First-principles data

We ran hybrid DFT (HSE06) on Al2AsSb (space group P-4m2) (-1.5% uniaxial strain along [110], other dimensions held) and found that its computed minimum direct band gap is 1.321 eV, its energy difference ΔE with respect to the unstrained lattice is 1.890 meV atom⁻¹ and its axial stress under uniaxial loading (tensile positive) is -1.518 GPa.
When C4FeO4 (space group Ibam, #72) (constrained to the RuC4O4 lattice) is calculated with r2SCAN+rVV10, the mean nearest-neighbour distance is 1.216 Å and the mean bond length between the Fe site and its 4 nearest neighbours is 1.794 Å.